Calculated properties

Compound & Symmetry & Case & Functional & Remark & Result \\
\hline
CrPd$_3$Au & C2/c, No. 15 & (001) slab, 4.5 Å film & r2SCAN & not the ground state & density of states within about 0.2 eV of the Fermi level 0.907 states/eV per atom; spin polarisation near the Fermi level 65.32 %; largest spin moment on one atom 3.675 μB \\
RbKIn2Sb2H2 & Pm & - & PBEsol0 & doubtful: it includes the strain energy of another functional's geometry & energy of mixing from KInSbH and RbInSbH in the R3m structure 0.265 meV/atom \\
Ca$_2$NiO$_4$ & Fd$\bar{3}$m, No. 227 & - & PBEsol & - & bulk modulus 119 GPa \\
Bi2SO6 & C2/c & (001) surface, 7.8 Å film & HSE06 & - & calculated band gap 4.8 eV \\
Sc$_2$PdCu & P4/mmm, No. 123 & - & HSE06 & - & density of states within about 0.2 eV of the Fermi level 0.587 states/eV per atom; mean Fermi velocity 5.884 10⁵ m/s \\
CaNi4Sn2 & I4/mcm & Bi substituting for Sn, 1 in 8 & r²SCAN+SOC & - & density of states within about 0.4 eV of the Fermi level 0.636 states/eV per atom \\
CaMgAl$_4$ & F$\bar{4}$3m, No. 216 & neutral aluminum-on-magnesium antisite defect, 48-atom cell & optB88-vdW & doubtful & density of states within about 0.4 eV of the Fermi level 0.562 states/eV per atom \\
MgRhIn$_2$ & Cmcm, No. 63 & neutral magnesium-on-rhodium antisite defect, 24-atom cell, from the pure elements & r2SCAN & - & formation energy 1.8 eV \\
Ti3AuAl2 & P4/mmm & neutral Al-on-Au antisite, 24-atom cell, from the pure elements & r2SCAN & - & formation energy -0.1 eV \\
elpasolite Rb$_2$NaNiF$_6$ & - & - & r2SCAN & doubtful: the cells may differ in a second way, such as a distortion that only some of them made, so their differences needn't come from the stated change & density of states within about 0.4 eV of the Fermi level 0.582 states/eV per atom; spin polarisation near the Fermi level -42.95 % \\
CaRhAl$_{11}$ & P$\bar{1}$, No. 2 & neutral aluminum self-interstitial, 26-atom cell & r2SCAN & - & density of states within about 0.4 eV of the Fermi level 0.367 states/eV per atom \\
NiAl$_4$ & I4/mmm, No. 139 & neutral nickel-on-aluminum antisite defect (13-fold site), 45-atom cell, Al-rich & PET-OMAD-S (machine-learned potential) & - & formation energy 0.8 eV \\
Bi$_2$S$_2$Te & R3m, No. 160 & - & DD-r²SCANH & - & calculated widest gap near the Fermi level 1.171 eV; calculated gap between filled and empty levels 1.171 eV \\
LaPdIn & P31m, No. 157 & neutral palladium vacancy (next to 6 In and 3 La), 27-atom cell, from the pure elements & r²SCAN+SOC & doubtful: it includes the strain energy of another functional's geometry & formation energy 1.9 eV \\
Na$_4$RuH$_6$ & R$\bar{3}$c, No. 167 & substitutional iridium impurity at the ruthenium site, 1 in 4 & PET-OMat-S (machine-learned potential) & - & substitution energy -0.5 eV \\
Sr$_2$GeAsSb & P$\bar{1}$, No. 2 & (100) slab, 13.5 Å film & rMS-RPBEl & doubtful: it includes the strain energy of another functional's geometry & surface energy 0.4 J/m2 \\